Calculated properties

Th3C2Bi2 (space group R-3m) / r²SCAN+D4 / ΔE$_f$: -0.38 eV/atom
KSc$_{12}$Te$_{15}$ (space group P$\bar{6}$2m) / r²SCAN+rVV10 / weighted surface energy γ̄ (Wulff shape): 0.39 J/m2 / percentage area of the main crystallographic form in the equilibrium habit: 62 % / flatness of the equilibrium crystal shape: 3.03 / crystal elongation from the Wulff construction: 1 / Wadell sphericity of the Wulff polyhedron: 0.73 / 5 nm particle formation energy: -1.285 eV/atom
ScZr3C3N (space group P4/mmm) / r²SCAN / mean atomic volume: 12.7 Å^3/atom
ordered Ga$_{0.25}$Al$_{0.75}$As (space group P$\bar{4}$3m) / G0W0 with spin-orbit coupling / calculated E$_g$: 2.08 eV [measured: Ga0.25Al0.75As (alloy, F-43m): band gap = 2.0 eV (300 K, indirect, Schottky barrier photoresponse)]
Ni$_3$Ta$_7$O$_{20}$ (space group Cmmm), (100) surface plane / r²SCAN / surface energy σ: 0.79 J/m2
Cd$_2$SbN$_3$ (space group Cmc2$_1$) / r²SCAN+rVV10 / net magnetization: 0.00 μB per atom
Ru$_3$Rh (space group P2$_1$/m) / r²SCAN / density: 12.45 g/cm^3 / E$_{compound}$ − E$_{competing}$ phases: 10 meV per atom / cohesive energy (E$_{coh}$): 6.07 eV/atom / density of states at the Fermi energy: 0.81 per eV per atom
NaLaMgTeO$_6$ (space group Pc) / r²SCAN / shear modulus G: 74 GPa / E-modulus: 188 GPa
NiSbO$_4$ (space group I4$_1$md) / r²SCAN / maximum local moment m$_{max}$: 1.01 μB / saturation magnetic polarisation J$_s$: 0.19 T / magnitude of the spin polarization at the Fermi level: 100 % / lowest energy among non-FM spin configurations, referenced to FM: 48 meV per magnetic atom
LiZnAlS$_3$ (space group P2$_1$) / r²SCAN / self-trapping energy of the hole polaron: 0.04 eV / hole polaron level above the VBM: 0.48 eV
KBaScMoO$_6$ (space group P6$_3$mc), (10$\bar{1}$1) surface plane / r²SCAN / surface energy σ: 0.74 J/m2
KCuSe$_2$ (space group P4/mbm), (111) surface plane / r²SCAN / surface energy σ: 0.34 J/m2
HfTi$_2$C$_2$ (space group R$\bar{3}$m) / r²SCAN / mean atomic volume: 13.2 Å^3/atom
LiBaAl3N4 (space group P42/m) / HSE / calculated minimum direct band gap: 3.60 eV
Zr$_5$Cu$_{16}$Zn$_3$ (space group P$\bar{4}$3m) / r²SCAN / net magnetization: 0.14 μB per atom
Ba$_4$Sr$_2$Mg$_2$MnHfMo$_2$O$_{18}$ (space group Immm) / r²SCAN+U / ΔE$_f$: -2.93 eV/atom
BiMg16Si7O31F (space group R3m), compare: mixture / DFT-LDA / DFT-LDA atomic volume: 9.52 Å^3/atom / E$_f$ (LDA): -3.044 eV/atom
Sr9Bi2Te6 (space group P-4m2) / HSE / calculated E$_g$: 0.80 eV
NaCa$_5$Nb$_6$O$_{19}$ (space group P2$_1$) / r²SCAN / mean atomic volume: 12.8 Å^3/atom
La$_5$Ge$_3$ (space group C2/m) / r²SCAN / mean atomic volume: 30.5 Å^3/atom
RbPb$_2$I$_4$Br (space group I4/mcm) / vdW-DF3-opt2 / ΔE$_f$: -0.93 eV/atom
Sc$_5$HfTaN$_8$ (space group Immm), (110) surface plane / r²SCAN (remark: may be polar) / surface energy σ: 1.32 J/m2
LiNiVO$_4$ (space group Imma) / r²SCAN / calculated E$_g$: 2.33 eV
BeAl$_2$C$_2$ (space group Ibca) / HSEsol / calculated E$_g$: 1.21 eV
Hf$_{15}$Pb$_6$C$_{10}$ (space group P$\bar{3}$m1) / r²SCAN / mean atomic volume: 16.8 Å^3/atom
MgTiN$_2$ (space group Pnma), (010) surface plane / r²SCAN / surface energy σ: 0.99 J/m2
Hf$_2$ZrSi$_2$ (space group P4/mbm) / r²SCAN / net magnetization: 0.00 μB per atom
CoOsGe$_2$ (space group P2$_1$), (100) surface plane, slab: large / r²SCAN / N adsorption energy (r2SCAN): 0.35 eV / O adsorption energy (r2SCAN): 0.13 eV / r2SCAN adsorption energy of N relative to that of O: 0.22 eV
LiLa$_3$Ta$_2$O$_8$F$_4$ (space group C2/c) / HSE / calculated minimum direct band gap: 6.19 eV
NaLi5Zn6V5SbO24 (space group P1) / GGA-PBEsol / shear modulus G: 20 GPa / E-modulus: 53 GPa
Y$_2$NiSi$_3$ (space group Pmmn) / r²SCAN / incompressibility: 112 GPa
Cu2Zn5BeAl2Se4S6 (space group C222), wavelength: 561 / HSE06 with independent particles, at 561 nm / n at 561 nm (HSE06, for ħω < direct E$_g$): 2.43 / Δn at 561 nm (HSE06 bands, for hν < direct E$_g$): 0.016